Computed values

| crystal | case | theory | vertical rise Δz of Al at 35.24 fs [angstrom] | vertical rise Δz of Al at 41.44 fs [angstrom] | vertical rise Δz of Al at 49.55 fs [angstrom] | vertical rise Δz of Al at 56.92 fs [angstrom] | vertical rise Δz of Al at 66.52 fs [angstrom] |
|---|---|---|---|---|---|---|---|
| clean Al(111) surface after addition of 29.0 F/nm² | recoil ejection of Al from the surface, kick along the outward normal to the Al atom, which has 6 Al-F and 3 Al-Al bonds to the surface and lies 0.98 Å below the highest atom, 0.83 nm² cell at 0 K, one trajectory after a recoil of 22.91 eV | r²SCAN molecular dynamics | 3.58 | 4.02 | 4.56 | 5.00 | 5.54 |